{"compound": "TaNbAsP", "space_group": "Imm2", "system": "(010) surface, 6.9 Å film", "method": "optB88-vdW", "calculated band gap [eV]": 0.00}
{"compound": "Bi3SbTe6", "space_group": "No. 8", "system": "atomically thin sheet, 1-layer-thick film", "method": "PBE+D3(BJ)", "calculated band gap [eV]": 0.93}
{"compound": "Cs4Sb3P3", "space_group": "Cm", "method": "HSE06@PBE", "calculated band gap [eV]": 0.97}
{"compound": "orthorhombic InLiSe2", "system": "(010) slab, 8.6 Å thick film", "method": "PBEsol+D3", "calculated band gap [eV]": 1.78, "experiment": "bulk InLiSe2 (Pna21): band gap = 2.86 eV"}